Computed values

CsNb₂Cl₅ (I4mm) was studied in r2SCAN+rVV10, where its magnetic moment per atom equals 0.00 Bohr magnetons per atom.

Ni3ZnB2 (P6222) was studied in r²SCAN, where its magnetic moment per atom equals 0.00 Bohr magnetons per atom.

CoO(OH) (cobalt(III) oxide hydroxide) (Cm) was studied in r2SCAN+U, where its magnetic moment per atom equals 0.00 Bohr magnetons per atom.

Within GGA-PBE, RbTl₂I₃ (Fmmm) is found to have a magnetic moment per atom of 0.00 Bohr magnetons per atom.

Within HSE, Cu₂PdCl₄ (Cmce) is found to have a magnetic moment per atom of 0.00 Bohr magnetons per atom.

tetragonal CsAuCl₃ (I4/mmm) was studied in GGA-PBE, where its magnetic moment per atom equals 0.00 Bohr magnetons per atom.

Within GGA-PBEsol, Ag₂NiO₂ (R3̄m) (remark: the magnetic order is undecided) is found to have a magnetic moment per atom of 0.09 Bohr magnetons per atom.

Rb2CO3 (C2/c) was studied in GGA-PBE, where its magnetic moment per atom equals 0.00 Bohr magnetons per atom.

Within r²SCAN, TlBa₂LaCu₂O₇ (Pmm2) is found to have a magnetic moment per atom of 0.00 Bohr magnetons per atom.

AgSH (silver(I) hydrosulfide) (Ama2) was studied in r²SCAN, where its magnetic moment per atom equals 0.00 Bohr magnetons per atom.

Within r2SCAN+U, Rb₆V₁₁O₂₈ (Cm) (remark: the magnetic order is undecided) is found to have a magnetic moment per atom of 0.11 Bohr magnetons per atom.

NaPd₂CuZn₂ (Cmmm) was studied in r²SCAN, where its magnetic moment per atom equals 0.00 Bohr magnetons per atom.